First-principles data

CdI2-type FeBr2 (P-3m1), sheet, 2 layers by DFT-LDA -> mean density of states in a window of roughly ±0.2 eV centred on E_F 1.023 states/eV per atom, spin polarization near the Fermi level -100 %, maximum spin magnetic moment on a single atom 3.442 μB
Mo2TaW (Cmm2) by r²SCAN -> mean density of states in a window of roughly ±0.2 eV centred on E_F 0.407 states/eV per atom, avg. Fermi velocity v_F 7.242 10⁵ m/s
gallium-I, (010) facet, 3.9 Å slab by PBE+rVV10L (remark: doubtful) -> mean density of states in a window of roughly ±0.2 eV centred on E_F 0.372 states/eV per atom
Rh3Si2, (0001) film, about 10 Å thick, with Ni for the outermost Rh by GGA-PBEsol -> mean density of states in a window of roughly ±0.2 eV centred on E_F 0.267 states/eV per atom
CMo2NTi2 (I-4m2) by vdW-DF-C09 -> mean density of states in a window of roughly ±0.2 eV centred on E_F 0.794 states/eV per atom
Co4Pd3 (C2/m), (100) facet, 15.6 Å slab by r²SCAN -> mean density of states in a window of roughly ±0.2 eV centred on E_F 0.816 states/eV per atom, spin polarization near the Fermi level -66.57 %, maximum spin magnetic moment on a single atom 2.150 μB
Rh (metallic rhodium), (111) facet, 10.9 Å slab by rev-vdW-DF2 -> mean density of states in a window of roughly ±0.2 eV centred on E_F 1.589 states/eV per atom
TaMoS4 (Pmmn), sheet, 2 layers by r²SCAN+rVV10 -> mean density of states in a window of roughly ±0.2 eV centred on E_F 0.374 states/eV per atom
dhcp palladium (P6_3/mmc), (10-10) facet, 9.5 Å slab by rSCAN (remark: doubtful) -> mean density of states in a window of roughly ±0.2 eV centred on E_F 2.009 states/eV per atom
RhCo2 (P-3m1), (10-10) surface, 9.0 Å film by GGA-PBE -> mean density of states in a window of roughly ±0.2 eV centred on E_F 1.326 states/eV per atom, spin polarization near the Fermi level -44.93 %, maximum spin magnetic moment on a single atom 1.934 μB
rock-salt LuBi (Fm-3m), (001) surface, 18.4 Å film by rSCAN -> mean density of states in a window of roughly ±0.2 eV centred on E_F 0.090 states/eV per atom
Ag2Sc (I4/mmm), (100) facet, 3.6 Å slab by GGA-PBE -> mean density of states in a window of roughly ±0.2 eV centred on E_F 1.124 states/eV per atom
alpha-titanium, (11-20) facet, 10.3 Å slab by GGA-PBE (remark: doubtful) -> mean density of states in a window of roughly ±0.2 eV centred on E_F 1.169 states/eV per atom
Fe3Mn (Cmmm) by DFT-LDA -> mean density of states in a window of roughly ±0.2 eV centred on E_F 1.209 states/eV per atom, avg. Fermi velocity v_F 2.879 10⁵ m/s, spin polarization near the Fermi level 37.07 %, maximum spin magnetic moment on a single atom 2.094 μB
Al2CoCu (Cmmm), (010) facet, 14.0 Å slab by r²SCAN -> mean density of states in a window of roughly ±0.2 eV centred on E_F 0.644 states/eV per atom
ordered Hf0.5Ti0.5Ge0.5Si1.5 (C2), (100) facet, 6.4 Å slab by r²SCAN -> mean density of states in a window of roughly ±0.2 eV centred on E_F 0.506 states/eV per atom
MoB2 (P63/mmc) by DFT-LDA -> mean density of states in a window of roughly ±0.2 eV centred on E_F 0.200 states/eV per atom
CsCl-type ruthenium aluminide, (110) facet, 8.5 Å slab by GGA-PBEsol -> mean density of states in a window of roughly ±0.2 eV centred on E_F 0.887 states/eV per atom
B2Fe2Y (I4/mmm), (100) facet, 7.2 Å slab by GGA-PBE -> mean density of states in a window of roughly ±0.2 eV centred on E_F 0.613 states/eV per atom, spin polarization near the Fermi level -28.33 %, maximum spin magnetic moment on a single atom 1.548 μB
CN4Zr5 (C2/m), (100) facet, 4.7 Å slab by GGA-PBEsol -> mean density of states in a window of roughly ±0.2 eV centred on E_F 0.488 states/eV per atom
NbSi6V2 (C222), (001) facet, 6.4 Å slab by GGA-PBE -> mean density of states in a window of roughly ±0.2 eV centred on E_F 0.973 states/eV per atom
Na3As-type Rb3As (P63/mmc), (0001) surface, 10.9 Å film by GGA-PBE (remark: doubtful) -> mean density of states in a window of roughly ±0.2 eV centred on E_F 0.189 states/eV per atom
Cu3Ni, (111) surface slab, thickness ~8 Å, Co replacing the outermost Cu atoms by GGA-PBEsol (remark: doubtful) -> mean density of states in a window of roughly ±0.2 eV centred on E_F 1.306 states/eV per atom
C4Ti3W (R-3m), (11-20) facet, 7.6 Å slab by GGA-PBE -> mean density of states in a window of roughly ±0.2 eV centred on E_F 0.363 states/eV per atom